Computed values

sodium tetraiodoaluminate (I-4); HSE06 (remark: without LO-TO splitting); top zone-centre optical mode: 339 1/cm
RbNaCdSnCl6 (R3); PET-MAD-S 1.6 (machine-learned potential) (remark: without LO-TO splitting); top zone-centre optical mode: 256 1/cm
Sn3Si6C (Imm2); PBEsol (remark: without LO-TO splitting); top zone-centre optical mode: 485 1/cm
Ba2CdIn intermetallic (Fm-3m), on the lattice of Ba2ZnIn; HSE06 (remark: without LO-TO splitting); top zone-centre optical mode: 95 1/cm
Zr4PtZn (Cmmm); PBEsol (remark: without LO-TO splitting); top zone-centre optical mode: 219 1/cm
CsRbS2 (Imm2); LDA (remark: without LO-TO splitting); top zone-centre optical mode: 483 1/cm
TiAl3-type Pd3In, at 5 GPa; HSE06 (remark: without LO-TO splitting); top zone-centre optical mode: 215 1/cm
Sr4OSe3 (Pmmm); MACE-MPA-0 (machine-learned potential) (remark: without LO-TO splitting); top zone-centre optical mode: 234 1/cm